Crystal & Symmetry & System & Functional & Remark & Principal ⁶⁹Ga hyperfine value (smallest in size) [MHz] & Principal ⁶⁹Ga hyperfine value (middle in size) [MHz] & Principal ⁶⁹Ga hyperfine value (largest in size) [MHz] \\
\hline
gallium monophosphide (GaP) & - & Te–vacancy defect pair (Te(P)–V(Ga)), charge -1, spin 1/2, about Cs symmetry, nucleus: Ga with 4 P at 2.33 to 2.39 Å, 5.88 Å from the atom with the most spin, mean of 2 alike & HSE06 & the isotropic part lacks core polarization & 16.1 & 16.4 & 26.3 \\
monoclinic gallium sesquioxide & - & Hf–Mg defect pair (Hf(Ga)–Mg(Ga)), charge +1, spin 1/2, on the Ga site with 6 O at a mean 2.00 Å and the Ga site with 6 O at a mean 2.00 Å, about C1 symmetry, nucleus: Ga with 6 O at 1.93 to 2.09 Å, 2.09 Å from the atom with the most spin & HSE06 & the isotropic part lacks core polarization & -40.7 & -41.3 & -42.1 \\
wurtzite GaN & P63mc & Al on Ga's site next to Zn on Ga's site, charge 0, spin 1/2, about C1 symmetry, nucleus: Ga with 4 N at 1.95 Å, 5.04 Å from the atom with the most spin & HSE06 & the isotropic part lacks core polarization & -10.8 & -18.9 & -19.0 \\